the reaction H2O2* → 2 OH* on Ir(111) precovered with 1.9 hfac per nm², 1.61 nm² cell, hfac: hexafluoroacetylacetonate; RPBE//rev-vdW-DF2 (remark: the saddle has no imaginary mode on a rigid slab; the saddle is mainly another motion than the bond's breaking; the clean surface's cell may differ in width); energy of the transition state less that on the clean surface, both relative to the gas: 0.27 eV
reaction Mo((CH3)3CN)2Cl2* + O* → Mo(CH3C(CH2)(CH3)N)((CH3)3CN)Cl2* + OH* on Mo(110) precovered with 9.1 O per nm², 1.75 nm² cell; RPBE//rev-vdW-DF2 (remark: the clean surface's cell may differ in width); energy of the transition state less that on the clean surface, both relative to the gas: 2.62 eV